Compound & Case & Method & Remark & Average bond length for the stretching mode [Å] \\
\hline
a-SiO2 (4.1 OH/nm²) & band of the symmetric Si-C stretch of CH3 bonded to Si (mixed with the motion of the slab's own bonds; one mode per cell) at the reacting site after the step O-H* + SiMe3(OEt) → O-SiMe2(OEt)* + CH4, 1.5 nm² per periodic cell & PBEsol & one small patch, and a learned potential made the glass; the product may have lower forms & 1.851 \\